{"compound": "CaSnN2", "space_group": "P4/nmm, tetragonal", "method": "r2SCAN", "me* [m0]": 0.21}
{"compound": "HfZr2S3Se3", "space_group": "R3", "system": "-1% uniaxial strain along [11-20]", "method": "r2SCAN+D3(BJ)", "remark": "doubtful", "me* [m0]": 0.58}
{"compound": "NaKMg2BiSb", "space_group": "Aem2, orthorhombic", "method": "PBEsol", "me* [m0]": 0.08}
{"compound": "stannic bromide", "space_group": "C2/c, monoclinic", "system": "8 GPa", "method": "HSE06+D3", "me* [m0]": 0.42}
{"compound": "KB3S5", "space_group": "P1, triclinic", "method": "r2SCAN-L", "me* [m0]": 1.20}
{"compound": "C8H2Cl4O4", "space_group": "C2/m, monoclinic", "system": "4.5 GPa", "method": "HSE06+D3", "remark": "doubtful", "me* [m0]": 1.95}
{"compound": "Ba2AlAgO4", "space_group": "P4/mmm, tetragonal", "method": "mBJ", "me* [m0]": 0.64}
{"compound": "ZnCdHg4Se2Te4", "space_group": "C2, monoclinic", "method": "r2SCAN+rVV10", "me* [m0]": 0.38}
{"compound": "C5H6IN3O2", "space_group": "P212121, orthorhombic", "system": "2 GPa", "method": "r2SCAN+D3(BJ)", "me* [m0]": 3.69}
{"compound": "GeHfO3", "space_group": "Pm-3m, cubic", "method": "MS-PBEl", "me* [m0]": 0.28}
{"compound": "1T-platinum(IV) sulfide", "space_group": "P-3m1, trigonal", "system": "shear strain of +2.25% between the [11-20] and [0001] directions", "method": "r2SCAN+D3(BJ)", "remark": "doubtful", "me* [m0]": 0.30}
{"compound": "GaAl5P5As", "space_group": "P3m1, trigonal", "system": "(0001) biaxial strain, ε = -3.6%", "method": "MS2", "me* [m0]": 0.32}
{"compound": "BaHSeI", "space_group": "P63mc, hexagonal", "method": "LAK", "me* [m0]": 0.71}
{"compound": "KLiVF6", "space_group": "P312, trigonal", "method": "r2SCAN", "remark": "doubtful", "me* [m0]": 8.18}
{"compound": "K2Ca2SbBi", "space_group": "P4mm, tetragonal", "method": "PBEsol", "me* [m0]": 0.20}
{"compound": "CsBiSSe", "space_group": "R3m, rhombohedral", "system": "(0001) biaxial strain, ε = -0.8%", "method": "TASK", "me* [m0]": 0.28}
{"compound": "beta-Si3N4", "space_group": "P63/m", "system": "-2.4% uniaxial strain along [0001]", "method": "r2SCAN+rVV10", "remark": "doubtful", "me* [m0]": 0.68, "observed": "Si3N4 (amorphous): electron mass = 0.5 m_e (film, approximate value)"}
{"compound": "Cd4Se3Te", "space_group": "Cm, monoclinic", "system": "(100) biaxial strain, ε = +1.2%", "method": "PBEsol", "me* [m0]": 0.04}
{"compound": "LuBiC3N6", "space_group": "R3, rhombohedral", "system": "(0001) biaxial strain, ε∥ = +2%, ε⊥ = 0", "method": "HLE16", "me* [m0]": 1.40}
{"compound": "Cu2PbSnSeTe3", "space_group": "Ama2, orthorhombic", "system": "using the Cu2CdSnSeTe3 cell parameters", "method": "PBEsol", "me* [m0]": 0.23}
{"compound": "InAl3O6", "space_group": "C2/m", "method": "TPSS", "me* [m0]": 0.34}
{"compound": "magnesium zirconium trioxide", "space_group": "P4mm, tetragonal", "method": "r2SCAN+D3(BJ)", "me* [m0]": 0.45}
{"compound": "RbPH", "space_group": "P1, triclinic", "system": "using the CsPH cell parameters", "method": "SCAN", "me* [m0]": 0.54}
{"compound": "strontium dioxide", "space_group": "Pa-3, cubic", "method": "PBEsol", "me* [m0]": 1.80}